First-principles data

We ran r²SCAN+rVV10 on a surface Al atom (bonded to 8 Al, and to O of the adsorbate; 0.2 Å above the adsorbate-free surface's top heavy atom; one of 2 alike) beside intact adsorbed RuO4 on bare Al(111) slab (surface coverage 0.91 nm⁻²) (remark: at best metastable, as a reacted form is lower) and found that its shortest Al–Al bond length is 2.76 Å, its max. Al-Al bond distance is 3.00 Å and its Al–O bond length to the adsorbate is 1.74 Å.